Calculated properties

Compound	System	Theory	Remark	Result
Al3Sc(111) slab with one Ga atom substituted at the Sc site 4.9 Å below its Al/Sc-terminated surface	-	rev-vdW-DF2	this method missed its lab check on pure metals	substitution energy (Ga taken from gaseous GaH3 minus 3/2 H2, Sc returned to solid Sc) 1.27 eV
one Ir atom filling a single Ni vacancy 4.0 Å beneath the Ni/Si-terminated (111) facet of NiSi	shortest axis b, longest axis c	RPBE on rescaled rev-vdW-DF2 geometries	the same calculation in rev-vdW-DF2 missed its lab check on pure metals	substitution energy (Ir taken from solid Ir, Ni returned to ferromagnetic solid Ni) -0.40 eV
Si-terminated (112) slab of tetragonal WSi2 with Mo substituted at one Si site 0.5 Å below the surface	-	RPBE on rescaled rev-vdW-DF2 geometries	the same calculation in rev-vdW-DF2 missed its lab check on pure metals	substitution energy (Mo taken from solid Mo, Si returned to solid Si) 1.31 eV; segregation energy (from the like site 4.4 Å deep, negative if this site is favored) -0.69 eV
As in place of one Ni atom 4.2 Å below the Al/Ni-terminated NiAl(110) surface	-	r2SCAN+rVV10 on rescaled rev-vdW-DF2 geometries	the same calculation in rev-vdW-DF2 missed its lab check on pure metals	substitution energy (As taken from gaseous AsH3 minus 3/2 H2, Ni returned to ferromagnetic solid Ni) 2.25 eV
C-substituted CoSi2(110) (one Co replaced in the terminating Co/Si plane)	-	rev-vdW-DF2	this method missed its lab check on pure metals	substitution energy (C taken from gaseous CH4 minus 2 H2, Co returned to ferromagnetic solid Co) 3.07 eV; segregation energy (from the like site 3.8 Å deep, negative if this site is favored) -1.07 eV
single Ge_Ru defect on a site 3.9 Å under the stepped (10-15) surface of Ru	-	r2SCAN+rVV10 on rescaled rev-vdW-DF2 geometries	the same calculation in rev-vdW-DF2 missed its lab check on pure metals	substitution energy (Ge taken from solid Ge, Ru returned to solid Ru) 0.14 eV
substitutional Br impurity at a lattice site 3.9 Å beneath the (100) surface of Pd	-	rev-vdW-DF2	this method missed its lab check on pure metals	substitution energy (Br taken from gaseous HBr minus ½ H2, Pd returned to solid Pd) 1.32 eV
Hf substituting for one Ir atom in the first layer of the Ir(111) surface	-	BEEF-vdW on rescaled rev-vdW-DF2 geometries	the same calculation in rev-vdW-DF2 missed its lab check on pure metals	substitution energy (Hf taken from solid Hf, Ir returned to solid Ir) -2.67 eV; segregation energy (from the like site 4.4 Å deep, negative if this site is favored) -0.23 eV
Mg on Ta's site in amorphous Ta4N5	mean over sites	PBEsol on r2SCAN geometries	not checked against measurements; a learned potential made the glass	substitution energy (against bulk Mg and bulk Ta) 0.47 eV
single P_Rh defect on a site 0.7 Å under the stepped (211) surface of Rh	-	r2SCAN+rVV10 on rescaled rev-vdW-DF2 geometries	the same calculation in rev-vdW-DF2 missed its lab check on pure metals; the slab may have a lower magnetic state	substitution energy (P taken from gaseous PH3 minus 3/2 H2, Rh returned to solid Rh) -1.96 eV; segregation energy (from the like site 4.5 Å deep, negative if this site is favored) -1.71 eV
As in place of one Mo atom 2.1 Å below the Mo(110) surface	-	rev-vdW-DF2	this method missed its lab check on pure metals	substitution energy (As taken from gaseous AsH3 minus 3/2 H2, Mo returned to solid Mo) -0.26 eV; segregation energy (from the like site 4.4 Å deep, negative if this site is favored) 0.19 eV
Mg in place of one Al atom 2.1 Å below the Al/Co-terminated CoAl(110) surface	-	BEEF-vdW on rescaled rev-vdW-DF2 geometries	the same calculation in rev-vdW-DF2 missed its lab check on pure metals	substitution energy (Mg taken from solid Mg, Al returned to solid Al) 1.60 eV; segregation energy (from the like site 4.1 Å deep, negative if this site is favored) 0.13 eV